Calculated properties

A surface Co atom (bonded to 7 Si, and to I of the adsorbate; 0.5 Å below the adsorbate-free surface's top heavy atom) beside reacted HfI4 (split into HfI3 (on Co and Si) and I (on Co and Si)) on clean CoSi2(111) with the surface stacking sequence Si/Co/Si (0.91 nm⁻² coverage) was studied in r2SCAN ΔSCF on r2SCAN+rVV10 geometries (remark: its lab check passed, but had no case like this; its calibration, in a metal, may not carry over; other products may be lower), where its Co 2p3/2 core-level binding energy relative to EF (calibrated against one experimental peak) equals 778.31 eV.
Within HSE06 ΔSCF on r2SCAN+rVV10 geometries, an O atom (in C6H13O3V; bonded to V) of the adsorbed product of the step O-VO(OiPr)2* + H → O-VO(OiPr)(OCMe2)* + H2 (earlier: VO(OiPr)3 binds at O-H and loses OiPr as iPrOH) on α-cristobalite SiO2(101) with 4.9 single silanols per nm² (coverage 0.61 per nm²) (remark: not checked against measurements; the product may have lower forms) is found to have a core-level O 1s binding-energy shift (relative to O bonded to V in gaseous VO(OiPr)3) of -0.78 eV.
Within HSE06 on r2SCAN geometries, interstitial Ti at the full screw dislocation core in Si (Fd-3m) (Burgers vector 1/2⟨110⟩, line along ⟨110⟩, core structure: glide set, reconstructed with a double period, one defect per 15.4 Å of line) (remark: not checked against measurements) is found to have a stable q (core site, EF − EV = Eg/2) of 1 e, a lowest-formation-energy charge state in the bulk crystal, EF at midgap of 1 e, a charge transition level ε(+1/0) at the dislocation core, relative to the bulk VBM of 0.60 eV, a +2/+1 charge-state transition energy in the bulk crystal, away from the dislocation, referenced to the bulk valence band edge of 0.14 eV and a +1/0 charge-state transition energy in the bulk crystal, away from the dislocation, referenced to the bulk valence band edge of 1.07 eV.
the Langmuir-Hinshelwood step hfac* + HCOOH* → Hhfac* + HCOO* on Rh(100) (Hhfac: hexafluoroacetylacetone (enol), hfac: hexafluoroacetylacetonate) was studied in harmonic transition-state theory on optB88-vdW//rev-vdW-DF2 (remark: the same calculation in rev-vdW-DF2 missed its lab check on barriers; a lower minimum lies just before the saddle), where its common logarithm of the rate constant of the forward reaction in s⁻¹ per site, at 200 °C and unit coverages equals 13.0, its common logarithm of the rate constant of the forward reaction in s⁻¹ per site, at 300 °C and unit coverages equals 13.1 and its common logarithm of the rate constant of the forward reaction in s⁻¹ per site, at 400 °C and unit coverages equals 13.1.
Within binary-encounter-Bethe (BEB) theory on G0W0 levels//ωB97X-D3(BJ), gaseous GaH3(C2H4) (name: (ethylene)trihydridogallium) (remark: not checked against measurements) is found to have an electron energy at the ionization cross section maximum of 72 eV.
tetragonal (P42/nmc) Hf0.5Zr0.5O2:Sr with Sr at a cation-site fraction of 6.25% and compensating V_O at an O-site fraction of 3.12% (polar-phase (111) in-plane lattice, ε∥ = +2%, this phase in its lowest-energy epitaxial orientation, single quasirandom Hf15Zr15Sr2O62 supercell) was studied in PBEsol (remark: the same calculation in r2SCAN+rVV10 missed its lab check; the tetragonal cell is distorted, and is tetragonal only on average), where its energy relative to the polar orthorhombic Pca2_1 film equals -16.1 meV per formula unit.
The band of the bend of GeH bonded to three Ge (one mode per cell) at the reacting site after the step SiH2Cl2(g) → SiHCl2* + H* (at the two atoms of one dimer (bare Ge and bare Ge)) on clean Ge(001)-2×1 (2.6 nm² cell) was studied in rev-vdW-DF2 (remark: not checked against measurements; the product may have lower forms), where its IIR per cell (E ⊥ surface) equals 0.2 km/mol.
Within r2SCAN+rVV10, a free-standing (101) film of 8 cation layers cut from polar orthorhombic (Pca21) ZrO2 (polar axis c, with 3 × (O replaced by 2 F) on each face per 37 Å² cell) (remark: not checked against measurements; it may have no barrier to the lower form; only metastable) is found to have an E_vac(P+ face) − E_vac(P− face) of -1.28 eV.
A C atom (in a molecule with no bond to the surface; bonded to O and Mo; one of 6 alike) of intact adsorbed Mo(CO)6 on amorphous HfO2 bearing 6.7 OH groups per square nanometer (0.84 nm⁻² coverage) was studied in r2SCAN+rVV10 (remark: one small patch, and a learned potential made the glass), where its d_C-O equals 1.14 Å, its d_C-Mo equals 2.06 Å and its perpendicular height above the outermost heavy atom of the adsorbate-free substrate equals 2.8 Å.
Within r2SCAN+rVV10 + harmonic transition-state theory on rescaled rev-vdW-DF2 geometries and vibrations, N diffusion into the Mo(111) surface (5.8 N/nm² adlayer (3/cell), weakest-bound atom, subsurface ≤ 2.15 Å deep → 2.15–4.3 Å deep, most stable site of each range, rest on the surface) (remark: not checked against measurements) is found to have a log₁₀ rate constant (s⁻¹) at 200 °C of -5.0, a log₁₀ rate constant (s⁻¹) at 300 °C of -1.8 and a log₁₀ rate constant (s⁻¹) at 400 °C of 0.4.
Within HSE06 on r2SCAN geometries, P63mc 4H-SiC with 2.78% Pb occupancy of the C sublattice (1.3×10²¹ cm⁻³) (dopants: neutral and periodic, site: hexagonal, neighbors: 4 Si, lattice: undoped r2SCAN, site symmetry: 3m, SOC: off) (remark: not checked against measurements; another form is close in energy, and other methods may prefer it) is found to have a doping shift ΔEv of the lowest-energy component of the split VB edge of -0.219 eV, a spectral weight of the lowest sublevel of the split valence band edge of 79 %, a doping shift ΔEv of the second-lowest-energy component of the split VB edge of 1.629 eV and a share of the valence-band-edge spectral weight in the second-lowest split level of 15 %.
Within DD-RSH-CAM, a Cr substitutional on Zn in MgZnSe2 (P-4m2) (atomically ordered alloy) (remark: this method missed its lab check) is found to have a maximum stable charge state, q_max of 1 e and a lowest stable defect charge state of -1 e.
Within r2SCAN, Pd migration by the vacancy mechanism in TiC (Fm-3m) (on C's site, paired with a vacancy of C) (remark: not checked against measurements; activation energies built on it missed their lab check) is found to have an activation energy for migration in three dimensions of 2.77 eV and a highest saddle-point energy for solute jumps, relative to the most stable solute–vacancy pair of 0.84 eV.
Within r2SCAN+rVV10, a surface N atom (bonded to Si, and to Ta of the adsorbate; accepting an H bond from N; level with the adsorbate-free surface's top heavy atom) beside the adsorbed product of the step N-H* + TaCl5 → N-TaCl4* + HCl on Si3N4(0001) (β phase, NH2: 6.0 nm⁻², NH: 6.0 nm⁻²) (0.67 nm⁻² coverage) (remark: the product may have lower forms) is found to have a d_N-Si of 1.72 Å, a distance from surface N to the bonded Ta atom of the adsorbate of 1.79 Å and a H···A contact length of the accepted hydrogen bond (D = N) of 1.85 Å.
CH3C(CH2)CH3 adsorbed on Al/Cu-terminated θ-CuAl2(101) was studied in rev-vdW-DF2, where its change in zero-point energy upon adsorption equals 0.01 eV, its total net Bader charge summed over the adsorbate atoms equals -0.06 e, its ΔΦ (after minus before adsorption) at one adsorbate per 1.41 nm² equals -0.59 eV and its highest unscaled harmonic adsorbate frequency ω_max equals 3110 cm-1.
A Pb substitutional on Al in zinc-blende AlP was studied in DD-RSH-CAM (remark: spin-orbit coupling matters here, and is left out; a lower state may be missing; a charge may not be stable; this method missed its lab check), where its (0/-1) thermodynamic transition level above the valence band edge equals 2.48 eV and its (0/-1) thermodynamic transition level below the conduction band edge equals 0.01 eV.